Computed values

Calculations on SrPdIrAl5 (No. 44) with PET-OMat-S (machine-learned potential) yield an E_f of -0.64 eV atom⁻¹.
Calculations on HfZrCu2Ga2 (No. 187) (uniaxially strained by -1% along [0001]) with MACE-MPA-0 (machine-learned potential) yield a strain-induced change in total energy of 0.539 meV/atom and a stress along the uniaxial loading direction (positive for tension) of -1.052 GPa.